Simulation summary

According to DFT (PBE), Nb3ZrO8 (I-42m) (remark: doubtful: it includes the strain energy of another functional's geometry) has an E_f of -2.6 eV per atom. At the DFT (PBEsol) level, LiAuSn2 (P-3m1) (uniaxial strain ∥ [0001]: -1.5%, transverse dimensions constant) (remark: doubtful) shows a strain energy of 1.134 meV/atom.